According to r2SCAN+U, trigonal SrFeRuO₆ [No. 149] (temperature: 300 K) has a median free path (heat carriers) of 23 nm, a median speed (heat carriers) of 2.8 km/s and a median lifetime (heat carriers) of 8.8 ps.
At the r2SCAN+rVV10 level, hexagonal RbYTe₂ [No. 194] (temperature: 300 K) shows a median free path (heat carriers) of 16 nm, a median speed (heat carriers) of 1.5 km/s and a median lifetime (heat carriers) of 11 ps.
According to r2SCAN, orthorhombic NiCrTiS₄ [No. 74] (temperature: 600 K) has a median free path (heat carriers) of 32 nm, a median speed (heat carriers) of 3.1 km/s and a median lifetime (heat carriers) of 9.4 ps.
According to r2SCAN, rhombohedral Zr₂FeNiSb₂ [No. 160] (temperature: 300 K) has a median free path (heat carriers) of 45 nm, a median speed (heat carriers) of 3.0 km/s and a median lifetime (heat carriers) of 14 ps.
At the r2SCAN level, monoclinic CdZnS₂ [No. 8] (temperature: 300 K) shows a median free path (heat carriers) of 140 nm, a median speed (heat carriers) of 2.2 km/s and a median lifetime (heat carriers) of 58 ps.
According to r2SCAN+rVV10, hexagonal In₄Se₃S [No. 186] (temperature: 600 K) has a median free path (heat carriers) of 35 nm, a median speed (heat carriers) of 1.6 km/s and a median lifetime (heat carriers) of 17 ps.
According to r2SCAN, triclinic CaGe₂O₅ [No. 2] (temperature: 300 K) has a median free path (heat carriers) of 29 nm, a median speed (heat carriers) of 3.8 km/s and a median lifetime (heat carriers) of 6.9 ps.
At the r2SCAN level, trigonal CaMg₅As₄ [No. 164] (temperature: 300 K) shows a median free path (heat carriers) of 11 nm, a median speed (heat carriers) of 2.8 km/s and a median lifetime (heat carriers) of 3.9 ps.
According to r2SCAN+rVV10, orthorhombic CsDyZnSe₃ [No. 63] (temperature: 300 K) has a median free path (heat carriers) of 15 nm, a median speed (heat carriers) of 1.5 km/s and a median lifetime (heat carriers) of 11 ps.
At the r2SCAN level, wurtzite beryllium sulphide (temperature: 300 K) shows a median free path (heat carriers) of 150 nm, a median speed (heat carriers) of 4.8 km/s and a median lifetime (heat carriers) of 28 ps.
At the r2SCAN level, orthorhombic dimolybdenum carbide (temperature: 300 K) shows a median free path (heat carriers) of 72 nm, a median speed (heat carriers) of 3.2 km/s and a median lifetime (heat carriers) of 24 ps.
At the r2SCAN level, trigonal discandium carbide [No. 164] (temperature: 600 K) shows a median free path (heat carriers) of 26 nm, a median speed (heat carriers) of 4.3 km/s and a median lifetime (heat carriers) of 5.7 ps.
At the r2SCAN level, spinel zinc thiochromite (temperature: 600 K) shows a median free path (heat carriers) of 91 nm, a median speed (heat carriers) of 3.3 km/s and a median lifetime (heat carriers) of 21 ps.
At the r2SCAN level, tetragonal LaZnPO [No. 129] (temperature: 600 K) shows a median free path (heat carriers) of 13 nm, a median speed (heat carriers) of 2.5 km/s and a median lifetime (heat carriers) of 5.8 ps.
According to r2SCAN, zircon-type EuCrO₄ (temperature: 300 K) has a median free path (heat carriers) of 42 nm, a median speed (heat carriers) of 2.9 km/s and a median lifetime (heat carriers) of 14 ps.
At the r2SCAN level, CaAlSiO4(OH) [P212121] (at 600 K) shows a median free path (heat carriers) of 15 nm, a median speed (heat carriers) of 4.7 km/s and a median lifetime (heat carriers) of 2.8 ps.